First-principles data

At the DFT-PBEsol level, S on O's site in wurtzite BeO [P63mc] (neutral) shows an on-site IFC of S (softest axis) of 25.0 eV/Å², a middle eigenvalue of the on-site force-constant matrix of S of 25.0 eV/Å² and an on-site force constant of S along the stiffest direction of 25.1 eV/Å².

According to DFT-r2SCAN, substitutional S on the P site in ZB InP (net charge +1 e) has a direction-independent on-site spring constant k of sulfur of 6.5 eV/Å².

According to DFT-r2SCAN, a substitutional S impurity in diamond-cubic Ge [Fd-3m] (electrically neutral) (remark: rough, as its electronic state depends on the k-points; sensitive to a small gap between the defect's levels) has an on-site IFC of S (softest axis) of 3.3 eV/Å², a middle eigenvalue of the on-site force-constant matrix of S of 3.3 eV/Å² and an on-site force constant of S along the stiffest direction of 5.2 eV/Å².

According to DFT-PBEsol, S on C's site in 4H-SiC [P63mc] (4H polytype, hexagonal (h) C site, charge +2) has an on-site IFC of S (softest axis) of 18.3 eV/Å², a middle eigenvalue of the on-site force-constant matrix of S of 18.5 eV/Å² and an on-site force constant of S along the stiffest direction of 18.5 eV/Å².